Computed values

formula; symmetry; method; crystal density [g/cm^3]; energy relative to competing phases [meV per atom]; crystal binding energy relative to isolated atoms [eV/atom]; electronic density of states at the Fermi level N(E_F) [per eV per atom]
CSn2; C2/m; r2SCAN; 4.89; 145; 4.57; 0.40
In2MoO3; P3; r2SCAN; 6.80; 45; 4.69; 0.14
TaV5C3; C2/m; r2SCAN; 7.52; 109; 6.50; 0.65
BiFe; P6/mmm; r2SCAN+rVV10; 10.29; 375; 3.36; 0.35